With r2SCAN meta-GGA, we obtain for wolframite-type scandium tantalate [P2/c, monoclinic] a density of 6.89 g/cm³, an energy above competing phases of -71 meV/atom and a cohesive energy of 7.37 eV/atom.
With r2SCAN meta-GGA, we obtain for LiC5H3O4N2·H2O [P1, triclinic] a density of 1.72 g/cm³, an energy above competing phases of 81 meV/atom and a cohesive energy of 5.01 eV/atom.
With r2SCAN meta-GGA, we obtain for In7Sc [P4/mmm, tetragonal] a density of 7.17 g/cm³, a cohesive energy of 2.75 eV/atom and a states at Fermi level of 0.52 per eV per atom.
Calculations on GeLuRh [Pnma, orthorhombic] with r2SCAN+rVV10 yield a density of 11.03 g/cm³, an energy above competing phases of -40 meV/atom, a cohesive energy of 5.88 eV/atom and a states at Fermi level of 0.34 per eV per atom.
Calculations on O3PtSr2 [Immm, orthorhombic] with r2SCAN meta-GGA yield a density of 7.59 g/cm³, an energy above competing phases of 22 meV/atom and a cohesive energy of 5.23 eV/atom.
Calculations on GeLuRu [Pnma, orthorhombic] with r2SCAN meta-GGA yield a density of 10.80 g/cm³, an energy above competing phases of 29 meV/atom, a cohesive energy of 5.58 eV/atom and a states at Fermi level of 0.77 per eV per atom.
With r2SCAN+rVV10, we obtain for NaInO2 [R-3m] a density of 5.77 g/cm³, an energy above competing phases of -182 meV/atom and a cohesive energy of 4.30 eV/atom.
With r2SCAN meta-GGA, we obtain for GdNi4B [P6/mmm] a density of 9.09 g/cm³, an energy above competing phases of -22 meV/atom, a cohesive energy of 5.24 eV/atom and a states at Fermi level of 0.36 per eV per atom.
Calculations on Fe3CoB4 [Pm] with r2SCAN meta-GGA yield a density of 7.03 g/cm³, an energy above competing phases of 30 meV/atom, a cohesive energy of 5.66 eV/atom and a states at Fermi level of 0.41 per eV per atom.
With r2SCAN meta-GGA, we obtain for Pt4Si [Pbcm, orthorhombic] a density of 17.83 g/cm³, an energy above competing phases of 132 meV/atom, a cohesive energy of 5.83 eV/atom and a states at Fermi level of 0.47 per eV per atom.
Calculations on As4Ge2HgMg [I-4, tetragonal] with r2SCAN+rVV10 yield a density of 5.64 g/cm³, an energy above competing phases of 33 meV/atom and a cohesive energy of 3.03 eV/atom.
With rev-vdW-DF2, we obtain for Ta2Te [P4/nmm] a density of 12.57 g/cm³, an energy above competing phases of -7 meV/atom and a states at Fermi level of 0.81 per eV per atom.
Calculations on Ag2Ge2Sr [I4/mmm, tetragonal] with r2SCAN meta-GGA yield a density of 6.94 g/cm³, an energy above competing phases of -4 meV/atom, a cohesive energy of 3.42 eV/atom and a states at Fermi level of 0.29 per eV per atom.
With r2SCAN meta-GGA, we obtain for O6PbTi2 [C2/m, monoclinic] a density of 6.10 g/cm³, an energy above competing phases of 17 meV/atom and a cohesive energy of 5.77 eV/atom.
Calculations on cadmium telluride (CdTe) (no spin) with r2SCAN+rVV10 yield a density of 5.75 g/cm³ and a cohesive energy of 2.43 eV/atom. Experiment gives CdTe (F-43m) a density of 5.85 g/cm³ (polycrystal, hot-pressed) and a cohesive energy of 2.2 eV per atom.
With r2SCAN meta-GGA, we obtain for Ti4O3N [Pm-3m] a density of 5.44 g/cm³, an energy above competing phases of 206 meV/atom, a cohesive energy of 6.38 eV/atom and a states at Fermi level of 0.58 per eV per atom.